Simulation summary

DFT-PBEsol predicts that Mo_ads on the Mo/Si-terminated (103) surface of MoSi₂ (C11b) (unreconstructed surface) (remark: the same calculation in r2SCAN missed its lab check on pure metals' adatoms; its lowest form is Mo on Si's site plus Si adatom; this ideal face wouldn't be stable in equilibrium; may not be converged with the cell's size) has a diffusion activation energy Q = E_f + Em along [010], stoichiometric crystal at 300 °C of 2.77 eV.